formula & space group & case & theory & remark & result \\
\hline
BaSrLa2Pt8 & Immm & on the lattice of BaSrLa2Au8 & HSE06 & - & calculated energy band gap 0.00 eV \\
YGaAl2N4 & Pmm2 & on the lattice of ScGaAl2N4 & r2SCAN & - & average nearest-neighbour interatomic distance 1.922 Å; ⟨d$_{NN}$⟩ (Y site, 4-fold coordination) 2.177 Å \\
LaPdNi4 & Cmmm & - & HSE06 & doubtful; without LO-TO splitting & highest Γ-point phonon frequency 297 cm^-1 \\
RaCd2Sb2 & P-3m1 & - & r2SCAN & - & ρ$_{calc}$ 6.763 g cm⁻³; average nearest-neighbour interatomic distance 3.058 Å; a 4.851 Å; lattice parameter c 8.366 Å; ⟨d$_{NN}$⟩ (Sb site, 4-fold coordination) 2.938 Å \\
MgHfCu$_{2}$ & P4/mmm, no. 123 & - & PBEsol & - & single-crystal elastic constant C13 76.56 GPa; single-crystal elastic constant C33 142.6 GPa; single-crystal elastic constant C44 53.93 GPa; Drude ħω_p (rms average over x, y and z) 5.458 eV; bare in-plane plasma frequency ω$_{p}$,ab 5.482 eV; unscreened plasma frequency along c 5.409 eV \\
Cr$_{3}$Si & Fm$\bar{3}$m, no. 225 & +0.8% uniaxial deformation along [001] & r2SCAN & doubtful & mean density of states in a window of roughly ±0.2 eV centred on E$_{F}$ 0.649 states/eV per atom; mean carrier speed at the Fermi energy 2.515 10⁵ m/s; spin polarization near E$_{F}$ -99.98 %; highest spin moment of any atom 2.115 Bohr magnetons; ΔE vs. the undeformed cell 0.479 meV per atom; stress along the uniaxial loading direction (positive for tension) 1.318 GPa \\
Sb$_{2}$Al$_{3}$P$_{5}$ & I$\bar{4}$m2, no. 119 & under an applied pressure of 3 GPa & GAM & without LO-TO splitting & highest Γ-point phonon frequency 468 cm^-1 \\
Pt$_{5}$CdP & P4/mmm, no. 123 & - & HSE06 & - & formation enthalpy -0.51 eV/atom \\
W$_{4}$Si$_{7}$Ge & Imm2, no. 44 & - & r2SCAN+SOC & - & formation enthalpy -0.22 eV/atom \\
Rb$_{2}$AuI & P4/mmm, no. 123 & - & PBEsol & without LO-TO splitting & highest Γ-point phonon frequency 92 cm^-1 \\
In$_{2}$Ga$_{2}$AsP$_{3}$ & P3m1, no. 156 & - & PBEsol & - & formation enthalpy -0.24 eV/atom \\
Sc$_{3}$ZnAl$_{2}$ & P4/mmm, no. 123 & biaxial ε$_{∥}$ = -1.5%, (110) plane & HSE06 & without LO-TO splitting & highest Γ-point phonon frequency 300 cm^-1 \\